one-shot HSE06 on r2SCAN+rVV10 orbitals and geometries predicts that a substrate-free Hf₀.₅Zr₀.₅O₂ film with a thickness of 6 cation layers, cut parallel to the (100) plane of the polar Pca21 crystal (polarization along c, Hf and Zr in alternating planes, 1×2 cell, clean surfaces, 2 Ga substituting for Hf and 1 O vacancy per 51 Å² cell, dopants in the central layers) (remark: not checked against measurements; the doped film is only metastable) has a Ga solution energy with β-Ga₂O₃ as the Ga source and monoclinic HfO₂ as the sink of 0.996 eV per Ga.